Calculated properties

Crystal & Symmetry & System & Functional & Result \\
\hline
rhombohedral Fe$_4$Ti$_3$Mg & R$\bar{3}$m & - & PBEsol & lowest zone-center optical phonon frequency (negative if imaginary) 169.0 cm⁻¹ \\
NaLiNb2S4 & P-3m1 & - & PBEsol & lowest zone-center optical phonon frequency (negative if imaginary) 57.42 cm⁻¹; ε$_∞$ (isotropic average) 11.47; directionally averaged long-wavelength refractive index 3.388 \\
trigonal TaCrMo$_2$N$_4$ & P$\bar{3}$m1 & - & HSE06 & lowest zone-center optical phonon frequency (negative if imaginary) 125.6 cm⁻¹ \\
tetragonal HgF (mercurous fluoride) & I4/mmm & at 0.5 GPa & HSE06+D3 & lowest zone-center optical phonon frequency (negative if imaginary) 37.10 cm⁻¹ \\
rhombohedral AlGa$_3$BAs$_5$ & R3m & - & PET-OMat-S (machine-learned potential) & lowest zone-center optical phonon frequency (negative if imaginary) 44.72 cm⁻¹ \\
orthorhombic IrFeLaAsP & C222 & - & PET-OMat-S (machine-learned potential) & lowest zone-center optical phonon frequency (negative if imaginary) -37.29 cm⁻¹ \\
Cr4Mn3Ru & Pmmm & - & MACE-MPA-0 (machine-learned potential) & lowest zone-center optical phonon frequency (negative if imaginary) 67.35 cm⁻¹ \\
rhombohedral ordered Cd$_{0.5}$Zn$_{0.5}$Te & R3m & -3% biaxial strain in (0001), no Poisson relaxation & PBEsol & lowest zone-center optical phonon frequency (negative if imaginary) 28.34 cm⁻¹ \\